DFT results

Within DFT (r2SCAN), HoCo2Si2 (space group I4/mmm) is found to have a mean Bader basin volume (Ho) of 14.7 Å³, a mean Bader basin volume (Co) of 13.6 Å³ and a mean Bader basin volume (Si) of 14.7 Å³. Cu6TiVSe8 (space group P-4m2) was studied in DFT (r2SCAN), where its mean Bader basin volume (Cu) equals 14.8 Å³, its mean Bader basin volume (Ti) equals 9.9 Å³, its mean Bader basin volume (V) equals 10.1 Å³ and its mean Bader basin volume (Se) equals 30.7 Å³. rhombohedral Mg₂S₈Ti₃Y (space group R3̄m) was studied in DFT (r2SCAN), where its mean Bader basin volume (Y) equals 14.0 Å³, its mean Bader basin volume (Mg) equals 6.6 Å³, its mean Bader basin volume (Ti) equals 10.0 Å³ and its mean Bader basin volume (S) equals 29.7 Å³. Within r2SCAN+rVV10, monoclinic C₁₄H₁₂Cl₃N₅Os (space group C2/c) is found to have a mean Bader basin volume (Os) of 12.7 Å³, a mean Bader basin volume (C) of 10.8 Å³, a mean Bader basin volume (N) of 12.6 Å³, a mean Bader basin volume (H) of 5.7 Å³ and a mean Bader basin volume (Cl) of 29.9 Å³. Within r2SCAN+rVV10, triclinic C₁₃H₈ClF₂NO (space group P1̄) is found to have a mean Bader basin volume (C) of 9.8 Å³, a mean Bader basin volume (H) of 5.6 Å³, a mean Bader basin volume (O) of 16.5 Å³, a mean Bader basin volume (N) of 13.6 Å³, a mean Bader basin volume (Cl) of 28.9 Å³ and a mean Bader basin volume (F) of 16.2 Å³. hexagonal Ge₂PdZr₆ (space group P6̄2m) was studied in DFT (r2SCAN), where its mean Bader basin volume (Zr) equals 17.7 Å³, its mean Bader basin volume (Pd) equals 25.2 Å³ and its mean Bader basin volume (Ge) equals 25.8 Å³. CsNaCeBr6 (space group P-31c) was studied in r2SCAN+rVV10, where its mean Bader basin volume (Cs) equals 40.2 Å³, its mean Bader basin volume (Na) equals 9.4 Å³, its mean Bader basin volume (Ce) equals 18.8 Å³ and its mean Bader basin volume (Br) equals 43.9 Å³. Within DFT (r2SCAN), orthorhombic GeMg₂Pt₅ (space group Pbam) is found to have a mean Bader basin volume (Mg) of 4.9 Å³, a mean Bader basin volume (Pt) of 19.6 Å³ and a mean Bader basin volume (Ge) of 12.5 Å³. Within DFT (r2SCAN), orthorhombic B₆Nb₂TaTi₂ (space group Cmmm) is found to have a mean Bader basin volume (Ti) of 9.3 Å³, a mean Bader basin volume (Ta) of 11.5 Å³, a mean Bader basin volume (Nb) of 13.7 Å³ and a mean Bader basin volume (B) of 9.6 Å³. Within DFT (r2SCAN), tetragonal BaIn₂Y₂ (space group P4/mbm) is found to have a mean Bader basin volume (Ba) of 30.2 Å³, a mean Bader basin volume (Y) of 20.5 Å³ and a mean Bader basin volume (In) of 41.8 Å³. Within DFT (r2SCAN), tetragonal Ba₂CaPt₄Sn₃ (space group P4̄m2) is found to have a mean Bader basin volume (Ba) of 26.3 Å³, a mean Bader basin volume (Ca) of 13.6 Å³, a mean Bader basin volume (Pt) of 28.8 Å³ and a mean Bader basin volume (Sn) of 22.7 Å³. Within DFT (r2SCAN), tetragonal CuFe₂Sc₅ (space group I4/mcm) is found to have a mean Bader basin volume (Sc) of 13.8 Å³, a mean Bader basin volume (Fe) of 26.4 Å³ and a mean Bader basin volume (Cu) of 33.7 Å³. Within DFT (r2SCAN), tetragonal AlRuTi₂ (space group P4/mmm) is found to have a mean Bader basin volume (Ti) of 10.7 Å³, a mean Bader basin volume (Ru) of 21.4 Å³ and a mean Bader basin volume (Al) of 17.7 Å³. Within DFT (r2SCAN), monoclinic Ca₈Mg₂Zn (space group C2/m) is found to have a mean Bader basin volume (Ca) of 21.4 Å³, a mean Bader basin volume (Mg) of 74.1 Å³ and a mean Bader basin volume (Zn) of 69.1 Å³. Within DFT (r2SCAN), cubic CuNi₄Zr (space group F4̄3m) is found to have a mean Bader basin volume (Zr) of 12.6 Å³, a mean Bader basin volume (Ni) of 12.1 Å³ and a mean Bader basin volume (Cu) of 13.0 Å³. triclinic C₉H₇N₃ (space group P1̄) was studied in r2SCAN+rVV10, where its mean Bader basin volume (C) equals 10.3 Å³, its mean Bader basin volume (H) equals 6.0 Å³ and its mean Bader basin volume (N) equals 18.1 Å³. cubic Ac₂Ce₂O₇ (space group Fd3̄m) was studied in DFT (r2SCAN), where its mean Bader basin volume (Ce) equals 16.3 Å³, its mean Bader basin volume (Ac) equals 21.8 Å³ and its mean Bader basin volume (O) equals 15.5 Å³. cubic double perovskite Ba₂O₆ReZn was studied in DFT (r2SCAN), where its mean Bader basin volume (Ba) equals 21.0 Å³, its mean Bader basin volume (Zn) equals 8.7 Å³, its mean Bader basin volume (Re) equals 9.2 Å³ and its mean Bader basin volume (O) equals 12.2 Å³. orthorhombic Bi₂IrO₈Sc (space group Cmmm) was studied in DFT (r2SCAN), where its mean Bader basin volume (Bi) equals 14.7 Å³, its mean Bader basin volume (Sc) equals 8.8 Å³, its mean Bader basin volume (Ir) equals 12.0 Å³ and its mean Bader basin volume (O) equals 13.5 Å³. Within r2SCAN+rVV10, monoclinic CaI₃Li (space group P2₁/m) is found to have a mean Bader basin volume (Li) of 4.2 Å³, a mean Bader basin volume (Ca) of 14.6 Å³ and a mean Bader basin volume (I) of 55.0 Å³. Within DFT (r2SCAN), orthorhombic Ir₅PdW₂ (space group Amm2) is found to have a mean Bader basin volume (W) of 12.3 Å³, a mean Bader basin volume (Ir) of 15.6 Å³ and a mean Bader basin volume (Pd) of 13.5 Å³. Within DFT (r2SCAN), rhombohedral lithium osmate (space group R3̄c) is found to have a mean Bader basin volume (Li) of 3.1 Å³, a mean Bader basin volume (Os) of 10.7 Å³ and a mean Bader basin volume (O) of 11.9 Å³. Within DFT (r2SCAN), ZrTiMoRh (space group P4mm) is found to have a mean Bader basin volume (Zr) of 13.7 Å³, a mean Bader basin volume (Ti) of 10.4 Å³, a mean Bader basin volume (Mo) of 20.9 Å³ and a mean Bader basin volume (Rh) of 21.5 Å³. Within r2SCAN+rVV10, orthorhombic IrRhSr₆ (space group Amm2) is found to have a mean Bader basin volume (Sr) of 31.0 Å³, a mean Bader basin volume (Rh) of 51.9 Å³ and a mean Bader basin volume (Ir) of 51.8 Å³. Within DFT (r2SCAN), monoclinic Au₂Ca₆N (space group P2₁/c) is found to have a mean Bader basin volume (Ca) of 17.7 Å³, a mean Bader basin volume (Au) of 59.7 Å³ and a mean Bader basin volume (N) of 20.8 Å³. orthorhombic Cu₂GaYZn (space group Imm2) was studied in DFT (r2SCAN), where its mean Bader basin volume (Y) equals 15.9 Å³, its mean Bader basin volume (Cu) equals 16.6 Å³, its mean Bader basin volume (Zn) equals 16.0 Å³ and its mean Bader basin volume (Ga) equals 18.9 Å³. Within DFT (r2SCAN), orthorhombic AlAuHo (space group Pnma) is found to have a mean Bader basin volume (Ho) of 16.5 Å³, a mean Bader basin volume (Au) of 33.6 Å³ and a mean Bader basin volume (Al) of 11.0 Å³. Within DFT (r2SCAN), cubic Ge₁₃Ru₄Y₃ (space group Pm3̄n) is found to have a mean Bader basin volume (Y) of 15.1 Å³, a mean Bader basin volume (Ru) of 18.4 Å³ and a mean Bader basin volume (Ge) of 18.8 Å³. monoclinic C₁₆H₁₄I₂N₂ (space group P2₁/c) was studied in r2SCAN+rVV10, where its mean Bader basin volume (C) equals 10.2 Å³, its mean Bader basin volume (H) equals 6.8 Å³, its mean Bader basin volume (N) equals 14.8 Å³ and its mean Bader basin volume (I) equals 45.5 Å³. Within r2SCAN+rVV10, monoclinic Ag₂As₄Sr₃ (space group C2/m) is found to have a mean Bader basin volume (Sr) of 19.5 Å³, a mean Bader basin volume (Ag) of 23.7 Å³ and a mean Bader basin volume (As) of 29.8 Å³. tetragonal Fe₂PdV (space group P4/mmm) was studied in DFT (r2SCAN), where its mean Bader basin volume (V) equals 10.4 Å³, its mean Bader basin volume (Fe) equals 12.4 Å³ and its mean Bader basin volume (Pd) equals 17.3 Å³. CsRb2KI4 (space group P2/m) was studied in r2SCAN+rVV10, where its mean Bader basin volume (Cs) equals 40.6 Å³, its mean Bader basin volume (Rb) equals 31.0 Å³, its mean Bader basin volume (K) equals 24.6 Å³ and its mean Bader basin volume (I) equals 64.6 Å³.